DFT results

We ran optB88-vdW//rev-vdW-DF2 on the reaction Ti(cyclo[CCHCHCHCHCH])(C6H6)* → Ti(C6H6)* + cyclo[CCHCHCHCHCH]* on Si-terminated C49-TiSi2(021) (axes a < c < b) (remark: the same calculation in rev-vdW-DF2 missed its lab check) and found that its activation barrier relative to the adsorbed reactant is 0.45 eV.

We ran r2SCAN meta-GGA on an O atom (bonded to 3 Ga; 3.54 Å from the defect) at interstitial H (charge -1; as a hydroxyl; nearest metals Ga at 2.4 Å, Zn at 2.7 Å, In at 2.7 Å, In at 2.9 Å and Ga at 2.9 Å) in amorphous InGaZnO4 of low density (4.75 g/cm³) (remark: such values missed their lab check; a learned potential made the glass; it may ionize in a larger cell; metals trap two of the electrons, and in HSE06 such forms are almost never as stable as charge +1) and found that its ¹⁷O QCC (C_Q) is 5.53 MHz and its electric field gradient asymmetry parameter is 0.30.

When a Ga atom (neighbours O at 1.87, 1.90, 1.92 and 2.01 Å; H at 1.78 Å; nearest metal Ga at 3.13 Å; 1.78 Å from the defect) at an O vacancy holding one H (charge -1; as H on metal; the missing O was bonded to 1 In and 2 Ga; nearest metals Zn at 1.7 Å, In at 1.8 Å, In at 2.3 Å, In at 2.4 Å and Ga at 3.5 Å) in amorphous In-Ga-Zn oxide (In:Ga:Zn = 4:1:1) is calculated with r2SCAN ΔSCF (remark: not checked against measurements; a learned potential made the glass; metals trap two of the electrons, and in HSE06 such forms are almost never as stable as charge +1; without the cell's charged background, about 0.2 eV higher per unit of positive charge), the Ga 2p XPS binding energy shift vs. the mean over Ga atoms in the defect-free film is -0.09 eV.

We ran ωB97M-V//ωB97X-D3(BJ) on the gas-phase dissociative electron attachment e⁻ + RhMe3 → RhMe2 + CH3⁻ (remark: not checked against measurements) and found that its reaction threshold energy from thermochemistry at 0 K is 2.33 eV.

When the wet-etch step in which HF2⁻(aq) breaks the Ge-Ge bond of Ge(SiH3)2(OH)-GeH3 (cluster model of SiGe) (explicit solvation by 3 extra waters, 1 molar etchant, direct channel, not via an adduct) is calculated with ωB97M-V/C-PCM//B3LYP-D4 (remark: this method missed its lab check), the complexation free energy at 25 °C (reactant complex minus separated reactants) is 30.3 kJ/mol, the free energy of TS1 (forming Ge-F, breaking Ge-Ge) relative to isolated reactants at 25 °C is 116.8 kJ/mol, the Gibbs energy of the first intermediate relative to the separated reactants (with the bond broken and a new group on the center, 25 °C) is 115.5 kJ/mol, the Gibbs free energy of TS2 (Ge–F bond formation and 2 H transfers) relative to the separated reactants at 25 °C is 137.0 kJ/mol, the Gibbs free energy change at 25 °C from the separated reactants to the second intermediate, with the bond broken and a new group bonded to the central atom is 127.0 kJ/mol and the product-complex free energy at 25 °C, referenced to the free reactants is 12.0 kJ/mol.

We ran transition-state theory on optB88-vdW//r2SCAN+rVV10 on the reaction [C5H7O2]* + MoO2Cl2 → Cl* + [C5H7O2]MoO2Cl at a full inhibitor layer of acetylacetone (enol) (bound by Hacac + NH2* → C5H7O2* + NH3; 3.4 per nm²) on amorphous Si3N4 film surface with NH2 and NH site densities of 4.3 and 4.3 nm⁻², respectively (1.16 nm² supercell, gas pressure 10 Pa) (remark: not checked against measurements; a higher saddle may lie on the way; its edge-sharing tetrahedra may be unusually reactive; one patch of a glass that a learned potential made; the slab has a lower form; with estimated vibrations) and found that its log10 of the net turnover frequency in s⁻¹ at 250 °C, neglecting competing reactions is -24.3, its log10 of the net turnover frequency in s⁻¹ at 400 °C, neglecting competing reactions is -18.9 and its log10 of the net turnover frequency in s⁻¹ at 550 °C, neglecting competing reactions is -15.5.

When Pt on a lattice site adjacent to a C interstitial defect in diamond cubic elemental silicon (Fd-3m) (charge +1, spin 1/2, about Cs symmetry, nucleus: Si with 1 C at 1.81 Å, 3 Si at 2.34 to 2.44 Å and 1 Pt at 2.45 Å, 1.81 Å from the atom with the most spin) is calculated with DD-PBE0 on HSE06 geometries, the site spin magnetisation (Voronoi-cell integration) is 0.016 electrons.

When the gas-phase dissociative electron attachment e⁻ + RhCp(N2) → Rh(N2)⁻ + Cp is calculated with PBE0-D3(BJ)//ωB97X-D3(BJ) (remark: not checked against measurements; a ground state's spin is unsure), the reaction threshold energy from thermochemistry at 0 K is 2.24 eV.

When the second intermediate in the aqueous cleavage of the Ge-O bond of Ge(OH)3-OH by HF with H3O⁺ (3 further explicit waters, etchant at 1 mol/L, its parts already together, associative path; at this point: adduct) is calculated with B3LYP-D4/C-PCM, the Ge–O(leaving group) distance is 1.795 Å, the interatomic distance between Ge and F in the new bond is 1.833 Å and the bond angle between the newly attached and departing groups is 94 °.

When subsurface interstitial H under the Si-terminated MnP-type RhSi(011) surface (axes b < a < c, 1.3 H atoms/nm², most stable site up to 2.15 Å deep) is calculated with RPBE on rescaled rev-vdW-DF2 geometries (remark: the same calculation in rev-vdW-DF2 missed its lab check on pure metals), the absorption energy of H relative to ½ H2(g) (negative = exothermic) is 0.69 eV and the energy difference ΔE with respect to H at the surface adsorption site is 0.80 eV.

We ran transition-state theory on rev-vdW-DF2//r2SCAN+rVV10 on the reaction [C5H7O2]* + HfCpCl3 → Cl* + [C5H7O2]Hf(C5H5)Cl2* (HfCpCl3 = trichloro(cyclopentadienyl)hafnium) at a full inhibitor layer of acetylacetone (enol) (bound by Hacac → C5H7O2* + ½ H2; 2.7 per nm²) on bare Cu(111) (1.48 nm² cell, gas at 10 Pa) (remark: not checked against measurements; a product has no bond to the surface, and might desorb; from a constrained structure, not a true saddle; the top may be a constrained point on the way into the layer; with estimated vibrations) and found that its log10 of the reverse rate constant in s⁻¹ at 250 °C is -7.9.

We ran r2SCAN meta-GGA on an In atom (bonded to 5 O and 1 H; to 6 O without the defect; 2.24 Å from the defect) at an O vacancy holding two H (charge +2; as one H on metal and a hydroxyl; the missing O was bonded to 2 In and 2 Zn; nearest metals Zn at 1.9 Å, In at 2.2 Å, In at 2.2 Å, Zn at 2.6 Å and Zn at 3.5 Å) in amorphous In-Ga-Zn oxide (In:Ga:Zn = 2:1:1) (remark: such values missed their lab check, which had only other elements; a learned potential made the glass; the sign means little, as η is near 1) and found that its ¹¹⁵In quadrupole coupling C_Q (eQV_zz/h) is 138 MHz and its electric field gradient asymmetry parameter is 0.98.

We ran HSE06 on r2SCAN geometries on a Ga atom (bonded to 4 O; 2.49 Å from the defect) at an O vacancy holding two H (charge 0; as two H on metals; the missing O was bonded to 1 In and 2 Ga; nearest metals Ga at 1.8 Å, In at 2.1 Å, Ga at 2.9 Å, Ga at 3.0 Å and Ga at 3.3 Å) in a-InGaO (In:Ga = 1:1) (remark: such values missed their lab check; a learned potential made the glass; includes a lasting rearrangement of the glass) and found that its NQCC C_Q for Ga-71 is 29.1 MHz.

We ran r2SCAN meta-GGA on a C substitutional on O adjacent to a H interstitial defect in monoclinic hafnium(IV) oxide (charge +3, at a 3-fold site of O, C1 symmetry, local vibrational mode: the 2nd highest of 5, a bend or wag of H across its bond to C) and found that its fractional contribution of the defect's hydrogen atom to the kinetic energy of the mode is 0.92, its squared amplitude of the normalised mass-weighted eigenvector on one O atom at a distance of 1.43 Å from the defect C is 0.04 and its fractional contribution of the defect's carbon atom to the kinetic energy of the mode is 0.04.

When the reaction RhF* → Rh* + F* on Rh(111) precovered with 23.8 B per nm² (1.01 nm² cell) is calculated with rev-vdW-DF2 (remark: the layer has a lower arrangement that the search missed; the saddle has no imaginary mode on a rigid slab; the surface itself rearranges; counts from the reactant's rearranged layer), the stretched Rh-F bond length in the TS geometry (bond breaking) is 2.67 Å, the transition-state net Bader charge of the adsorbate is -1.00 e and the zero-point energy contribution to the forward activation barrier is -0.01 eV.

We ran r2SCAN on HSE06 geometries on a Si substitutional on Sn in rutile tin(IV) oxide (charge +1, spin 1/2, about C2v symmetry, nucleus: Sn with 6 O at 2.05 to 2.14 Å, 4.13 Å from the atom with the most spin, mean of 4 alike) (remark: the isotropic part lacks core polarization) and found that its isotropic ¹¹⁹Sn hyperfine coupling constant A_iso is 15.5 MHz and its ¹¹⁹Sn dipolar hyperfine coupling T (A∥ = a_iso + 2T) is -0.46 MHz.

We ran r2SCAN+rVV10//rev-vdW-DF2 on BCl3/Ni(111) (remark: the same calculation in rev-vdW-DF2 missed its lab check) and found that its adsorption energy (negative values indicate binding) is -1.55 eV and its formation energy E_f with respect to gaseous HCl, BH3 and H2 is -3.96 eV.

When HCO adsorbed on the MeCp-precovered Ir(111) surface (1.9 MeCp/nm²) (1.61 nm² surface supercell) is calculated with optB88-vdW//rev-vdW-DF2 (remark: the same calculation in rev-vdW-DF2 missed its lab check on clean surfaces; the clean surface's cell may differ in width), the change in adsorbate binding energy from the clean surface (positive = weakened, negative = strengthened) is 0.06 eV.

When SiF2I2 adsorbed on Ni-terminated δ-Ni2Si(100) (axes b < a < c) is calculated with rev-vdW-DF2 (remark: this method missed its lab check on binding energies), the harmonic ΔG_ads at 200 °C, 10 Pa is -0.10 eV, the harmonic ΔG_ads at 300 °C, 10 Pa is 0.17 eV and the harmonic ΔG_ads at 400 °C, 10 Pa is 0.43 eV.

We ran transition-state theory on CCSD(T)//PBE0-D3(BJ) on the gas-phase reaction SiPh(OMe)3 + NH3 → SiPh(NH2)(OMe)2 + MeOH (remark: not checked against measurements; the barrier from the reactants' complex may be much higher) and found that its decadic logarithm of the rate per molecule (s⁻¹) at T = 200 °C with 100 Pa of the co-reactant is -12.9, its decadic logarithm of the rate per molecule (s⁻¹) at T = 300 °C with 100 Pa of the co-reactant is -10.3 and its decadic logarithm of the rate per molecule (s⁻¹) at T = 400 °C with 100 Pa of the co-reactant is -8.5.

When a Fe interstitial defect in 3C-carborundum (charge q = 0, 2S = 2, n_def = 1×10²⁰ cm⁻³) is calculated with HSE06 (partly with r2SCAN force constants) + T-matrix and Boltzmann transport (remark: the same calculation in r2SCAN missed its lab check; leaves out scattering by the defect's spin or reorientation; may not be converged in the phonon mesh; from a small supercell, whose images affect the defect strongly), the LTC at room temperature with the defect modelled as massless and altering only the interatomic force constants is 261 W m⁻¹ K⁻¹.

When the gas-phase reaction VO(OtBu)3 → VO(OH)(OtBu)2 + Me2C=CH2 is calculated with PBE0-D3(BJ) (remark: not checked against measurements), the ΔH‡ (298 K), one step is 216.5 kJ/mol and the entropy change from reactants to transition state at 298 K and 1 bar, one step is 20 J/(mol K).

When Y-doped monoclinic Hf0.5Zr0.5O2 (P21/c) with Y on 6.25% of cation sites and charge-compensating vacancies on 1.56% of O sites (film constrained in plane to the (001) net of the polar phase, biaxially strained by 0%, own lowest-energy orientation, alloy modeled by one Hf15Zr15Y2O63 SQS) is calculated with r2SCAN+rVV10 (remark: not checked against measurements), the energy relative to the polar orthorhombic Pca2_1 film is -19.9 meV per formula unit.

We ran r2SCAN meta-GGA on the amorphous form of Ta50C25N25 (spin-degenerate calculation) (remark: not checked against measurements; a learned potential made the glass; rough, from one cell) and found that its bulk modulus is 240 GPa.

We ran optB88-vdW//rev-vdW-DF2 on atomic Cl adsorbed on Ru(0001) (remark: the same calculation in rev-vdW-DF2 missed its lab check on binding energies) and found that its harmonic ΔG_ads at 200 °C, 10 Pa is -2.92 eV, its harmonic ΔG_ads at 300 °C, 10 Pa is -2.71 eV and its harmonic ΔG_ads at 400 °C, 10 Pa is -2.50 eV.

When IrAl(110) slab, Al/Ir-terminated, with adsorbed atomic C is calculated with rev-vdW-DF2, the shortest interfacial C–Al bond, adsorbate C to surface Al is 1.97 Å and the shortest interfacial C–Ir bond, adsorbate C to surface Ir is 2.04 Å.

When a vacant O site adjacent to a vacant Si site in sinoite (disilicon dinitride oxide) (charge -1, spin 1/2, about C1 symmetry, nucleus: Si with 1 O at 1.64 Å and 3 N at 1.69 to 1.76 Å, 1.69 Å from the atom with the most spin) is calculated with DD-PBE0 on HSE06 geometries, the site spin magnetisation (Voronoi-cell integration) is 0.007 electrons.

When anion dissociation (MoF5(OH)⁻ → MoF4(OH)⁻ + F, gas phase) is calculated with ωB97M-V//ωB97X-D3(BJ) (remark: not checked against measurements), the E_diss at 0 K is 4.22 eV.

We ran DFT (PBEsol) on gamma-zirconium monohydride (P42/mmc) (r2SCAN-relaxed structure) and found that its a-axis ρ₀λ figure of merit in the constant-mean-free-path approximation is 17.6 ×10⁻¹⁶ Ω m², its product of bulk resistivity and electron mean free path for current along c, with constant mean free path is 8.39 ×10⁻¹⁶ Ω m² and its ρ·λ (constant-MFP model, with ρ taken as 3/Tr σ) is 12.9 ×10⁻¹⁶ Ω m².

When gaseous SiCl2(NH2) (name: amidodichlorosilicon) is calculated with r2SCAN-D4//ωB97X-D3(BJ) (remark: not checked against measurements), the VIE is 8.28 eV, the first adiabatic ionization energy is 7.11 eV, the vertical EA is 0.92 eV, the EA (adiabatic) is 2.00 eV and the vertical detachment energy of the anion is 3.00 eV.

When one NH3 molecule in SiO2 with an amorphous structure (solute at rest in its lowest-energy site in one amorphous cell, centred 2.22 Å from the nearest atom of the solute-free host, minimum solute–host separation r(N–Si) = 2.02 Å) is calculated with r2SCAN+rVV10 (remark: a learned potential made the glass), the guest harm. vib. freq. (highest, glass fixed) is 3520 cm⁻¹, the 2nd highest harmonic vibrational wavenumber of the guest in the rigid glass is 3510 cm⁻¹, the 3rd highest guest harmonic frequency in the frozen-host approximation is 3410 cm⁻¹, the 4th highest harmonic frequency of the guest (host atoms fixed) is 1630 cm⁻¹, the 5th highest harmonic frequency of the guest (host atoms fixed) is 1630 cm⁻¹ and the 6th highest harmonic frequency of the guest (host atoms fixed) is 1300 cm⁻¹.

We ran r2SCAN meta-GGA on tetragonal (P42/nmc) HfO2 with Ce on 6.25% of the cation sites (clamped to the polar phase's (111) plane at +1% biaxial strain, in its own lowest orientation, one quasi-random Hf30Ce2O64 cell) (remark: the same calculation in r2SCAN+rVV10 missed its lab check; the tetragonal cell is distorted, and is tetragonal only on average) and found that its energy relative to the polar orthorhombic Pca2_1 film is 56.9 meV per formula unit.